Simulation summary

formula, space group, method, remark, result
PbSnBe2Sb4, I-4, PET-OMAD-S (machine-learned potential), -, Voigt–Reuss–Hill shear modulus 23.56 GPa; E_Hill 60.86 GPa; maximum phonon frequency at Γ (simulation cell) 497.6 cm^-1; mixing enthalpy with respect to I-42d BeSnSb2 and I-42d BePbSb2 0.667 meV per atom; isotropic Poisson ratio (VRH) 0.292; isotropic aggregate V_P 3.607 km/s
NiSnSb2, P3m1, SevenNet-0 (machine-learned potential), doubtful: it relaxed to a cell whose proportions differ from the given one's by over 8%, Voigt–Reuss–Hill shear modulus 5.78 GPa; E_Hill 16.71 GPa; second-order elastic constant C11 64.40 GPa; second-order elastic constant C12 47.35 GPa; second-order elastic constant C13 41.73 GPa; second-order elastic constant C33 61.75 GPa
NiAgCu2, I4/mmm, EAM (force field), -, Voigt–Reuss–Hill shear modulus 20.64 GPa; E_Hill 58.39 GPa; second-order elastic constant C11 123.7 GPa; second-order elastic constant C12 102.7 GPa; second-order elastic constant C13 111.7 GPa; second-order elastic constant C33 124.8 GPa
SnAl2Sr3Ge, Imm2, SevenNet-0 (machine-learned potential), -, Voigt–Reuss–Hill shear modulus 13.82 GPa; E_Hill 36.30 GPa; isotropic Poisson ratio (VRH) 0.314; isotropic aggregate V_P 3.577 km/s; polycrystalline transverse sound velocity 1.864 km/s; Debye temperature from elastic constants 199.2 K
NbTaNaKS6, P1, DFT-r2SCAN, -, Voigt–Reuss–Hill shear modulus 15.19 GPa; E_Hill 39.69 GPa; maximum phonon frequency at Γ (simulation cell) 467.1 cm^-1; isotropic Poisson ratio (VRH) 0.306; isotropic aggregate V_P 3.803 km/s; polycrystalline transverse sound velocity 2.010 km/s
PdCrV2, Ama2, SevenNet-l3i5 (machine-learned potential), -, Voigt–Reuss–Hill shear modulus 39.15 GPa; E_Hill 110.3 GPa; maximum phonon frequency at Γ (simulation cell) 275.4 cm^-1; mixing enthalpy with respect to Pm-3n Cr3Pd and Pm-3n V3Pd -54.99 meV per atom; isotropic Poisson ratio (VRH) 0.409; isotropic aggregate V_P 5.641 km/s
Al2AgNi3Ti6, I4mm, EAM (force field), -, Voigt–Reuss–Hill shear modulus 31.23 GPa; E_Hill 84.27 GPa; maximum phonon frequency at Γ (simulation cell) 294.2 cm^-1; mixing enthalpy with respect to P4/mmm Ti3Ni2Al and P4/mmm Ti3Ag2Al 27.43 meV per atom; isotropic Poisson ratio (VRH) 0.349; isotropic aggregate V_P 4.980 km/s
Ni7Pt3, Pmm2, EAM (force field), -, Voigt–Reuss–Hill shear modulus 62.48 GPa; E_Hill 169.0 GPa; isotropic Poisson ratio (VRH) 0.352; isotropic aggregate V_P 4.452 km/s; polycrystalline transverse sound velocity 2.127 km/s; Debye temperature from elastic constants 311.3 K
Al3Ni3Fe2, Amm2, DFT (LDA), doubtful, Voigt–Reuss–Hill shear modulus 49.69 GPa; E_Hill 137.5 GPa; maximum phonon frequency at Γ (simulation cell) 404.7 cm^-1; magnetocrystalline anisotropy energy (positive for an easy axis) 0.036 meV per atom; MAE per unit volume (positive for easy-axis anisotropy) 0.520 MJ/m³; orbital moment m_orb of the most strongly magnetic element 0.039 μ_B
VFeNiZn3, I4/mmm, SevenNet-l3i5 (machine-learned potential), -, Voigt–Reuss–Hill shear modulus 40.70 GPa; E_Hill 111.4 GPa; maximum phonon frequency at Γ (simulation cell) 281.0 cm^-1; mixing enthalpy with respect to P4/mmm VNi2Zn3 and P4/mmm VFe2Zn3 44.48 meV per atom; isotropic Poisson ratio (VRH) 0.369; isotropic aggregate V_P 5.010 km/s
NpO, Fm-3m, SevenNet-l3i5 (machine-learned potential), -, Voigt–Reuss–Hill shear modulus 98.71 GPa; E_Hill 249.1 GPa; second-order elastic constant C11 345.2 GPa; second-order elastic constant C12 89.07 GPa; second-order elastic constant C44 82.87 GPa; isotropic Poisson ratio (VRH) 0.262
ordered In0.5Al0.5S, C2/m, SevenNet-0 (machine-learned potential), -, Voigt–Reuss–Hill shear modulus 7.41 GPa; E_Hill 18.57 GPa; isotropic Poisson ratio (VRH) 0.252; isotropic aggregate V_P 2.685 km/s; polycrystalline transverse sound velocity 1.545 km/s; Debye temperature from elastic constants 169.2 K
HgCa2O3, Immm, DFT-PBEsol, -, Voigt–Reuss–Hill shear modulus 31.80 GPa; E_Hill 87.55 GPa; isotropic Poisson ratio (VRH) 0.377; isotropic aggregate V_P 4.918 km/s; polycrystalline transverse sound velocity 2.189 km/s; Debye temperature from elastic constants 307.2 K
Sr2MgAg, P4/mmm, PET-OMat-S (machine-learned potential), -, Voigt–Reuss–Hill shear modulus 11.12 GPa; E_Hill 28.84 GPa; second-order elastic constant C11 34.40 GPa; second-order elastic constant C12 17.62 GPa; second-order elastic constant C13 19.61 GPa; second-order elastic constant C33 30.16 GPa
Sr2Ba2P2O, I4/mmm, optB88-vdW, -, Voigt–Reuss–Hill shear modulus 31.73 GPa; E_Hill 78.82 GPa; second-order elastic constant C11 109.7 GPa; second-order elastic constant C12 25.11 GPa; second-order elastic constant C13 23.37 GPa; second-order elastic constant C33 96.22 GPa
Na4LiSbO5, Cm, MACE-MPA-0 (machine-learned potential), -, Voigt–Reuss–Hill shear modulus 35.21 GPa; E_Hill 87.28 GPa; maximum phonon frequency at Γ (simulation cell) 588.7 cm^-1; mixing enthalpy with respect to C2/m Li5SbO5 and C2/m Na5SbO5 31.30 meV per atom; isotropic Poisson ratio (VRH) 0.239; isotropic aggregate V_P 5.473 km/s
Cu2Ni2Co, P-3m1, PET-OMat-S (machine-learned potential), -, Voigt–Reuss–Hill shear modulus 73.31 GPa; E_Hill 192.8 GPa; second-order elastic constant C11 292.8 GPa; second-order elastic constant C12 135.3 GPa; second-order elastic constant C13 96.61 GPa; second-order elastic constant C33 317.5 GPa
PdGe3P2, P1, PET-MAD-S 1.6 (machine-learned potential), -, Voigt–Reuss–Hill shear modulus 50.95 GPa; E_Hill 128.6 GPa; maximum phonon frequency at Γ (simulation cell) 375.8 cm^-1; isotropic Poisson ratio (VRH) 0.262; isotropic aggregate V_P 5.264 km/s; polycrystalline transverse sound velocity 2.989 km/s
Zn5Hf4Sc, P4/mmm, PET-OMat-S (machine-learned potential), -, Voigt–Reuss–Hill shear modulus 42.33 GPa; E_Hill 111.9 GPa; second-order elastic constant C11 129.6 GPa; second-order elastic constant C12 90.89 GPa; second-order elastic constant C13 93.14 GPa; second-order elastic constant C33 129.1 GPa
CdCs2AsH, P21/m, DFT-PBEsol, -, Voigt–Reuss–Hill shear modulus 7.45 GPa; E_Hill 19.27 GPa; isotropic Poisson ratio (VRH) 0.292; isotropic aggregate V_P 2.365 km/s; polycrystalline transverse sound velocity 1.281 km/s
GaAl5P5As, P1, PET-OMAD-S (machine-learned potential), -, Voigt–Reuss–Hill shear modulus 41.61 GPa; E_Hill 106.2 GPa; maximum phonon frequency at Γ (simulation cell) 430.6 cm^-1; mixing enthalpy with respect to C2 Ga6P5As and C2 Al6P5As 3.457 meV per atom; isotropic Poisson ratio (VRH) 0.276; Vickers hardness (empirical model) 6.282 GPa
NbSe2IBr, P-1, rVV10, -, Voigt–Reuss–Hill shear modulus 13.29 GPa; E_Hill 34.17 GPa; isotropic Poisson ratio (VRH) 0.286
Cu4NiCo, P3m1, EAM (force field), -, Voigt–Reuss–Hill shear modulus 58.53 GPa; E_Hill 154.1 GPa; second-order elastic constant C11 246.7 GPa; second-order elastic constant C12 102.1 GPa; second-order elastic constant C13 78.23 GPa; second-order elastic constant C33 248.5 GPa
Pd3Ag5, C2/m, EAM (force field), -, Voigt–Reuss–Hill shear modulus 36.75 GPa; E_Hill 100.3 GPa; maximum phonon frequency at Γ (simulation cell) 190.1 cm^-1; ΔH_mix from the P63/mmc end members Ag and Pd 66.97 meV per atom; isotropic Poisson ratio (VRH) 0.364; isotropic aggregate V_P 3.939 km/s
RuSc6TeSe, P-6, PET-OMAD-S (machine-learned potential), -, Voigt–Reuss–Hill shear modulus 32.57 GPa; E_Hill 85.16 GPa; maximum phonon frequency at Γ (simulation cell) 266.9 cm^-1; mixing enthalpy with respect to P-62m Sc6RuSe2 and P-62m Sc6RuTe2 3.159 meV per atom; isotropic Poisson ratio (VRH) 0.307; isotropic aggregate V_P 4.720 km/s
Bi2Sr3, R-3c, MACE-MPA-0 (machine-learned potential), -, Voigt–Reuss–Hill shear modulus 5.51 GPa; E_Hill 15.32 GPa; second-order elastic constant C11 36.56 GPa; second-order elastic constant C12 23.59 GPa; second-order elastic constant C13 19.92 GPa; second-order elastic constant C33 21.79 GPa
SnGe2SiSe7S, P1, DFT-r2SCAN, -, Voigt–Reuss–Hill shear modulus 12.65 GPa; E_Hill 31.19 GPa; mixing enthalpy with respect to P2 SnGe2SiSe8 and P2 SnGe2SiS8 -2.183 meV per atom; isotropic Poisson ratio (VRH) 0.233; isotropic aggregate V_P 2.917 km/s; polycrystalline transverse sound velocity 1.720 km/s
Zn3TeSe2, I212121, Stillinger-Weber (force field), -, Voigt–Reuss–Hill shear modulus 23.93 GPa; E_Hill 65.68 GPa; maximum phonon frequency at Γ (simulation cell) 289.1 cm^-1; mixing enthalpy with respect to P6422 ZnTe and P6422 ZnSe 22.41 meV per atom; isotropic Poisson ratio (VRH) 0.372; isotropic aggregate V_P 4.550 km/s
Nb2CSb, R-3m, PET-MAD-S 1.6 (machine-learned potential), -, Voigt–Reuss–Hill shear modulus 62.52 GPa; E_Hill 166.6 GPa; second-order elastic constant C11 220.0 GPa; second-order elastic constant C12 115.4 GPa; second-order elastic constant C13 137.4 GPa; second-order elastic constant C33 293.2 GPa
SnPb4STe4, Cm, DFT-PBEsol, -, Voigt–Reuss–Hill shear modulus 27.17 GPa; E_Hill 68.41 GPa; isotropic Poisson ratio (VRH) 0.259; isotropic aggregate V_P 3.247 km/s; polycrystalline transverse sound velocity 1.852 km/s
La4Pt3AuGe8, Cm, PET-MAD-S 1.6 (machine-learned potential), -, Voigt–Reuss–Hill shear modulus 32.38 GPa; E_Hill 85.92 GPa; maximum phonon frequency at Γ (simulation cell) 219.6 cm^-1; mixing enthalpy with respect to Cmcm LaPtGe2 and Cmcm LaAuGe2 3.349 meV per atom; isotropic Poisson ratio (VRH) 0.327; isotropic aggregate V_P 3.681 km/s
Mo2AgLaO8, I-4, PET-OMat-S (machine-learned potential), -, Voigt–Reuss–Hill shear modulus 22.34 GPa; E_Hill 60.59 GPa; second-order elastic constant C11 106.5 GPa; second-order elastic constant C12 58.90 GPa; second-order elastic constant C13 50.75 GPa; second-order elastic constant C33 98.58 GPa